Calculated properties

Q: What does LDA on rescaled PBEsol geometries give for the A step (close-packed, with a square microfacet) on the (111) surface of Co (space group Fm-3m) (unreconstructed, one layer high, from the vicinal (335) surface with terraces 7.8 Å wide) (remark: the same calculation in r2SCAN+rVV10 missed its lab check)?
A: The step formation energy E_step per unit cell along the step is 565 meV and the step energy per unit length is 233.3 meV/Å.